First-principles data

a-InGaZnO (In:Ga:Zn = 1:1:2), Ga atom (bonded to 5 O; to 4 O without the defect; 3.75 Å from the defect) at an O vacancy (charge +2; the missing O was bonded to 2 Ga and 1 Zn; nearest metals Zn at 1.9 Å, Ga at 2.2 Å, Zn at 2.5 Å, Zn at 2.6 Å and Ga at 2.9 Å) by HSE06 on r²SCAN geometries (remark: such values missed their lab check; a learned potential made the glass; includes a lasting rearrangement of the glass) -> quadrupole coupling C_Q of ⁷¹Ga 18.0 MHz
amorphous Al<sub>2</sub>O<sub>3</sub> with a surface fluorine density of 7.2 nm⁻², C atom (bonded to 3 H and C; one of 4 alike) of intact adsorbed SiH3(NiPr2), θ = 0.90 nm⁻² by PBEsol ΔSCF on r²SCAN+rVV10 geometries (remark: not checked against measurements; one small patch, and a learned potential made the glass; the surface is metastable, as it has a lower form; a bond of the surface opens) -> core-level C 1s binding-energy shift (relative to C bonded to 3 H and C in gaseous SiH3(NiPr2)) 0.79 eV
InGaZnO<sub>4</sub> in the amorphous state, O atom (neighbours Ga at 1.91 Å (which has 4 O), Ga at 1.94 Å (4 O), In at 2.20 Å (5 O), Zn at 2.24 Å (4 O); 3.59 Å from the defect) at an O vacancy (charge 0; the missing O was bonded to 1 In, 1 Ga and 2 Zn; nearest metals Ga at 1.7 Å, Zn at 1.8 Å, Zn at 2.3 Å, In at 2.4 Å and Zn at 3.2 Å) by r²SCAN ΔSCF (remark: not checked against measurements; a learned potential made the glass) -> core-level O 1s binding-energy shift (relative to its element's mean in the defect-free film) 0.88 eV
amorphous In-Ga-Zn oxide (In:Ga:Zn = 1:1:4), Zn atom (bonded to 4 O; 3.14 Å from the defect) at interstitial H (charge -1; as H on metal; nearest metals Zn at 1.7 Å, Zn at 1.8 Å, Zn at 2.4 Å, Zn at 2.6 Å and Zn at 2.6 Å) by DFT-r2SCAN (remark: such values missed their lab check; a learned potential made the glass; usually not the lowest form at this charge) -> quadrupole coupling C_Q of ⁶⁷Zn -21.2 MHz, field-gradient asymmetry η 0.75
gadolinium-doped wurtzite Al<sub>0.67</sub>Sc<sub>0.33</sub>N (8.33% of cation sites), zero external stress, random alloy modelled by one Al<sub>28</sub>Sc<sub>16</sub>Gd<sub>4</sub>N<sub>48</sub> SQS by r²SCAN+rVV10 -> static permittivity perpendicular to c (at fixed strain) 10.23, static permittivity along c (at fixed strain) 13.92
H at an interstitial site in amorphous In-Ga-Zn oxide (In:Ga:Zn = 5:1:3 at. ratio), site-averaged by HSE06 (relaxed in HSE06) (remark: a learned potential made the glass; probably too shallow; leaves out levels buried in the valence band, so may be too shallow) -> filled Kohn-Sham level of H relative to the conduction band minimum (charge -1) -1.67 eV
GeH<sub>2</sub>(OH)⁻ formation through loss of neutral OH in DEA to gaseous GeH<sub>2</sub>(OH)<sub>2</sub> by CCSD(T)//ωB97X-D3(BJ) (remark: not checked against measurements) -> thermochemical threshold energy at 0 K 2.83 eV
amorphous In-Ga-Zn oxide (In:Ga:Zn = 10:1:1), In atom (bonded to 6 O at 2.17 to 2.29 Å), defect-free, quenched sample 4 by DFT-r2SCAN (remark: such values missed their lab check, which had only other elements; a learned potential made the glass) -> quadrupole coupling C_Q of ¹¹⁵In 160 MHz, field-gradient asymmetry η 0.76
parallel-plate capacitor of wurtzite-type Al<sub>0.67</sub>Sc<sub>0.33</sub>N(0001) with both Pt(110) plates grounded, 8 cation layers thick, ordered alloy with zigzag minority-cation chains, fcc Pt strained to match the film, abrupt interfaces, single domain, layers numbered from the interface the polarization points away from by r²SCAN+rVV10 (remark: not checked against measurements; the electrode is strained by up to 6.5%) -> density of states at the Fermi level in cation plane 1 0.026 per eV per cation, density of states at the Fermi level in cation plane 2 0.0044 per eV per cation, density of states at the Fermi level in cation plane 3 0.00047 per eV per cation, density of states at the Fermi level in cation plane 4 0.00012 per eV per cation, density of states at the Fermi level in cation plane 5 0.00023 per eV per cation, density of states at the Fermi level in cation plane 6 0.0011 per eV per cation
NaPb3 (Pm-3m), r2SCAN structure by r²SCAN + Boltzmann transport with a constant mean free path (remark: not checked against measurements) -> transverse orbital magnetoresistance Δρ/ρ (averaged over three axes, with field times mean free path at 100 T nm) 2.2 %, transverse orbital magnetoresistance Δρ/ρ (averaged over three axes, with field times mean free path at 1000 T nm) 41 %, longitudinal orbital magnetoresistance Δρ/ρ (averaged over three axes, with field times mean free path at 100 T nm) 1.0 %, longitudinal orbital magnetoresistance Δρ/ρ (averaged over three axes, with field times mean free path at 1000 T nm) 19 %
adsorbate-free Si(001)-(2×1) with one P atom immediately below the reaction site, reaction Si2H6(g) → Si2H5* + H* (dissociative adsorption) at the two atoms of one dimer (bare Si and bare Si), 2.36 nm² simulation cell by transition-state theory on rev-vdW-DF2//r²SCAN+rVV10 (remark: r2SCAN+rVV10 missed its lab check on barriers) -> log10 of the rate of crossing the barrier in s⁻¹ (from the gas at 1 Torr, per free site, 400 °C) 2.1, log10 of the rate of crossing the barrier in s⁻¹ (from the gas at 1 Torr, per free site, 600 °C) 2.2, log10 of the rate of crossing the barrier in s⁻¹ (from the gas at 1 Torr, per free site, 800 °C) 2.3, log10 of the rate of crossing the barrier in s⁻¹ (from the gas at 1 Torr, per free site, 1000 °C) 2.3, log10 of the rate constant of crossing the barrier in s⁻¹ (from the adsorbed state, 400 °C) 9.3, log10 of the rate constant of crossing the barrier in s⁻¹ (from the adsorbed state, 600 °C) 10.1
gas-phase dissociative electron attachment e⁻ + AlMe2(NHMe) → AlMe2 + NHMe⁻ by r²SCAN-D4//ωB97X-D3(BJ) (remark: not checked against measurements) -> thermochemical threshold energy at 0 K 3.81 eV
a-HfO<sub>2</sub> (6.7 OH/nm²), reaction [C5H7O2]* + Hf(OtBu)4 → OtBu* + [C5H7O2]Hf(OtBu)3* (Hf(OtBu)4 = tetrakis(tert-butoxo)hafnium) at a full inhibitor layer of acetylacetone (enol) (bound by Hacac + OH* → C5H7O2* + H2O; 3.3 per nm²), supercell area 1.19 nm², p<sub>gas</sub> = 10 Pa by transition-state theory on r²SCAN+rVV10 (remark: not checked against measurements; a higher saddle may lie on the way; a product has no bond to the surface, and might desorb; an unconfirmed saddle; crowded by its periodic images; one patch of a glass that a learned potential made; with estimated vibrations) -> log10 of the net rate per site in s⁻¹, ignoring competing reactions (150 °C) -37.4, log10 of the net rate per site in s⁻¹, ignoring competing reactions (250 °C) -31.8, log10 of the net rate per site in s⁻¹, ignoring competing reactions (350 °C) -28.1
amorphous SiC:H dielectric whose H atomic fraction is 42% (represented by Si<sub>40</sub>C<sub>44</sub>H<sub>60</sub>), one HF molecule, guest stationary in the most stable position of one cell, its centre 2.22 Å from the nearest atom of the empty glass, nearest guest–host pair H–H at 1.45 Å by r²SCAN+rVV10 (remark: the glass is a bond-switching model) -> Bader charge of the molecule -0.07 e, bond length in the molecule 0.955 Å, largest displacement of an atom of the glass 0.15 Å, strain energy of the glass 0.05 eV
the gas-phase dissociative electron attachment e⁻ + InCl(AsH3) → In(AsH3)⁻ + Cl by ωB97M-V//ωB97X-D3(BJ) (remark: not checked against measurements) -> thermochemical threshold energy at 0 K 4.20 eV
β-Si3N4(0001) with 6.0 NH2 and 6.0 NH per nm², band of the rock of CH3 bonded to Si (the 2nd highest in wavenumber of 3 such; one mode per cell) at the reacting site after the step N-H* + SiMe3Cl → N-SiMe2Cl* + CH4, 1.5 nm² cell by r²SCAN+rVV10 (remark: such values missed their lab check in r2SCAN+rVV10; the product may have lower forms) -> harmonic wavenumber 757 cm-1
NH<sub>3</sub>(ads) → NH<sub>2</sub>(ads) + H(ads) on Mo(110) at a Br precoverage of 3.6 nm⁻², periodic surface cell of 1.12 square nanometres by harmonic transition-state theory on optB88-vdW//rev-vdW-DF2 (remark: the same calculation in rev-vdW-DF2 missed its lab check on clean surfaces' barriers; any barrier to entering the layer is left out) -> log10 of the reaction probability per collision from the gas (300 °C, if the layer doesn't block it) -0.1
gas-phase dissociative electron attachment e⁻ + MeCpH → C5H5⁻ (SMILES [C]1=CC=CC1) + CH3, parent molecule: 1-methylcyclopentadiene by PBE0-D3(BJ)//ωB97X-D3(BJ) (remark: not checked against measurements) -> thermochemical threshold energy at 0 K 3.46 eV
protonolysis reaction Rh(CH2CHCH2)3 + (CH3)2NNH2 → Rh(CH3N(CH3)NH)(CH2CHCH2)2 + CH3CHCH2 in the gas phase by r²SCAN-D4//ωB97X-D3(BJ) (remark: the same calculation in ωB97M-V missed its lab check on transition metals' reaction enthalpies) -> reaction enthalpy at 298 K 6.0 kJ/mol
gaseous SnH2I, name: dihydridoiodotin by binary-encounter-Bethe (BEB) theory on Hartree-Fock orbitals with an ωB97M-V threshold (remark: not checked against measurements) -> total electron-impact ionization cross section at 10 eV 0.293 Å², total electron-impact ionization cross section at 12 eV 1.33 Å², total electron-impact ionization cross section at 15 eV 3.43 Å², total electron-impact ionization cross section at 20 eV 6.16 Å², total electron-impact ionization cross section at 30 eV 9.12 Å², total electron-impact ionization cross section at 50 eV 10.5 Å²
polar orthorhombic ZrO<sub>2</sub> (space group 29) with a cation-site Ce fraction of 6.25%, (111) film, +2% epitaxial strain, one Zr<sub>30</sub>Ce<sub>2</sub>O<sub>64</sub> SQS supercell by DFT (LDA) (remark: not checked against measurements) -> mean static permittivity (at fixed strain) 28.6, static permittivity normal to the film (at fixed strain) 27.7, mean optical permittivity 5.65, static permittivity along the long axis a (at fixed strain) 23.6, static permittivity along b (at fixed strain) 30.7, static permittivity along the polar axis c (at fixed strain) 31.6
monoclinic (P21/c) Hf0.5Zr0.5O2 with La on 18.8% of the cation sites and compensating vacancies on 4.69% of the O sites, stress-free, one quasi-random Hf13Zr13La6O61 cell by DFT (LDA) (remark: not checked against measurements; the polar phase is strongly distorted) -> energy relative to the polar Pca21 phase 31.8 meV per formula unit
cubic Cu (Fm-3m, #225), (553) surface plane, unreconstructed (111) vicinal by DFT-PBEsol (remark: not checked against measurements) -> work function 4.7 eV [measured: Cu (Fm-3m): work function 4.7 eV (photoelectric)]
TiCl<sub>3</sub>(ads) → TiCl<sub>2</sub>(ads) + Cl(ads) on C54-TiSi<sub>2</sub>(131) (Si/Ti termination, a < b < c) by r²SCAN+rVV10//rev-vdW-DF2 (remark: the same calculation in rev-vdW-DF2 missed its lab check) -> activation barrier from the adsorbed reactant 0.82 eV